DFT results

With HSE06, we obtain for gallium-site potassium (K_Ga) in GaN (charge -1, spin 1/2, about Cs symmetry, nucleus: Ga with 4 N at 1.93 to 1.95 Å, 4.59 Å from the atom with the most spin, mean of 2 alike) (remark: rough, as it's sensitive to the k-mesh; the isotropic part lacks core polarization) a principal value of A(⁶⁹Ga) closest to zero of 1.02 MHz, a gallium-69 hyperfine parameter along the principal axis of second-strongest coupling of 1.13 MHz and a principal value of A(⁶⁹Ga) with the greatest magnitude of 9.38 MHz.